Cs2AgAuO2 (Fmmm) by DFT (PBEsol) → CBM effective mass 0.34 mₑ
Ge4SnSiN8 (I-4) by DFT (PBEsol) → CBM effective mass 0.20 mₑ
LaNbN2Cl2 (R3m) by PBE+D3(BJ) → CBM effective mass 1.55 mₑ
PZT 50/50 (Pb2ZrTiO6) (Amm2) by DFT (PBEsol) (remark: doubtful) → CBM effective mass 0.31 mₑ
ZrGeSi4N8 (Pm) by DFT (PBEsol) → CBM effective mass 0.73 mₑ
Mg2PBr (P-6m2) by DFT (PBE) → CBM effective mass 0.21 mₑ
WMoS2Te2 (Cm) by DFT (PBEsol) (remark: doubtful) → CBM effective mass 0.46 mₑ
SnGe3HfSiN8 (Pm) by DFT (PBE) → CBM effective mass 0.27 mₑ
Ge2Sb4Se3Te5 (Cm) by DFT-LDA (remark: doubtful) → CBM effective mass 0.15 mₑ
MgZnGa4O8 (F-43m) by PW91 → CBM effective mass 0.24 mₑ
Na10In2Se7S (Pm) by DFT (PBEsol) → CBM effective mass 0.21 mₑ
LaLu5ScAlO12 (Cm) by DFT (PBE) → CBM effective mass 0.43 mₑ